First-principles data

We ran r2SCAN0 on LuBrI2 [#11] ((010) plane strained biaxially by +0.75%) and found that its calculated energy gap is 4.42 eV.

When WPd2Ag [P4/mmm] (+1.5% biaxial strain in the (001) plane) is calculated with TPSS, the density of states within about 0.2 eV of the Fermi energy is 0.460 states/eV per atom and the ⟨vF⟩ is 5.556 10⁵ m/s.

When Pt2RhCu3 [#123] is calculated with r²SCAN, the density of states within about 0.2 eV of the Fermi energy is 0.891 states/eV per atom, the spin polarization near the Fermi level is -42.93 %, the maximum site-projected spin moment is 0.940 Bohr magnetons, the direction-averaged ωp is 6.247 eV, the in-plane Drude plasma frequency is 6.672 eV and the intraband plasma frequency ωp (E ∥ c) is 5.295 eV.

We ran PET-OMAD-S (machine-learned potential) on K2Pb2S3 [#12] (remark: without LO-TO splitting) and found that its maximum zone-center phonon frequency (no LO-TO splitting) is 249 cm-1.